DFT-LDA gives BeS (beryllium sulfide) (space group P3̄m1, No. 164) (remark: doubtful: it includes the strain energy of another functional's geometry) an E − E_WZ of 131.8 meV atom⁻¹.
HSE06 hybrid DFT predicts that AlN (space group R3m) (remark: doubtful: it includes the strain energy of another functional's geometry) has an E − E_WZ of 16.17 meV atom⁻¹.
GGA-PBEsol gives GaN (space group P42/mnm) an E − E_WZ of 56.98 meV atom⁻¹.
r2SCAN meta-GGA predicts that NiAs-type magnesium selenide has an E − E_WZ of 23.76 meV atom⁻¹.